Calculated properties

| Crystal | Space group | Theory | Result |
|---|---|---|---|
| orthorhombic Cu(AsF6)F | Imma | DFT (PBE) | volume per atom 16.0 Å³/atom |
| tetragonal LaMn2F7 | I4/mmm | r2SCAN meta-GGA | maximum local moment m_max 4.39 μ_B; μ_0M_s 0.00 T; energy by which FM order is favored over the best competing order -11 meV per magnetic atom |
| Ti2RuSn | F-43m | DFT (PBE) | maximum local moment m_max 1.16 μ_B; μ_0M_s 0.35 T; abs(P(EF)) 100 %; energy by which FM order is favored over the best competing order 47 meV per magnetic atom |
| cubic Cs2NaAlF6 | Fm-3m | PBE0 | theoretical bandgap energy 9.82 eV |